Computed values

We ran HSE06 on MgZn₃S₂Te₂ [C2] (-0.8% uniaxial deformation along [100]) and found that its a-axis lattice constant is 12.87 Å, its lattice parameter b is 5.870 Å, its c lattice constant is 5.876 Å, its ρ is 4.500 g/cm^3, its mean nearest-neighbour distance is 2.451 Å and its shortest bond length from Te to its first coordination sphere is 2.635 Å.

We ran HSE06 on AgZn₂InO₄ [I4̄2m] and found that its theoretical lowest direct band-gap energy E_dir is 1.203 eV and its directionally averaged hole effective mass (harmonic mean) is 0.700 m₀.

When MoSiGe [P3₂12] is calculated with PET-OMat-S+D3(BJ) (machine-learned potential), the lowest zone-center optical phonon frequency (negative if imaginary) is 147.2 1/cm.

We ran PBEsol on ScZr₂Si [I4̄m2] and found that its theoretical energy gap is 0.00 eV.

When Mo2VC [P63/mmc] is calculated with SCAN+rVV10, the theoretical energy gap is 0.00 eV.

When Pd2PtCu [P4/mmm] (on the lattice of Pd2PtAu) is calculated with N12, the lowest zone-center optical phonon frequency (negative if imaginary) is 92.96 1/cm.

We ran HSE12 on Ag₂CdSiSSe₃ [Cm] ((001) plane strained biaxially by -1%) and found that its lowest zone-center optical phonon frequency (negative if imaginary) is 36.63 1/cm.

We ran HSE06 on Au₃PSe₄ [Pmn2₁] and found that its formation energy is -0.01 eV/atom.

When CaCdLaAg [P4mm] is calculated with PBEsol (remark: without LO-TO splitting), the top zone-centre optical mode is 163 1/cm.

When CuPO₂ [I4̄2d] (with the lattice vectors of CuBO₂) is calculated with HISS, the theoretical energy gap is 0.00 eV.

When Pb₃Hf₂ZrO₉ [P3m1] is calculated with HSE06, the ρ is 9.259 g/cm^3, the mean nearest-neighbour distance is 2.105 Å, the a-axis lattice constant is 5.868 Å, the c lattice constant is 7.301 Å and the avg. NN distance at the Zr site (6 neighbors) is 2.106 Å.

We ran PBEsol on Ag₂ZnCl₄ [I4̄] (remark: without LO-TO splitting) and found that its top zone-centre optical mode is 282 1/cm.

We ran PBEsol on Rb2MgI4 [I4/mmm] (on the lattice of Cs2MgI4) and found that its lowest zone-center optical phonon frequency (negative if imaginary) is 19.34 1/cm, its average high-frequency dielectric constant is 3.338, its orientationally averaged refractive index in the long-wavelength limit is 1.827 and its birefringence (ne − no) is -0.046.

When La2In3AgS8 [Imm2] is calculated with r2SCAN, the electron effective mass is 0.17 m₀.

When spinel cadmium indium oxide [Fd3̄m] (under uniaxial strain of +1% in the [001] direction, other dimensions fixed) is calculated with MGGAC, the theoretical energy gap is 1.82 eV.

When SnAs₃ [Pmm2] is calculated with WC, the theoretical energy gap is 0.00 eV.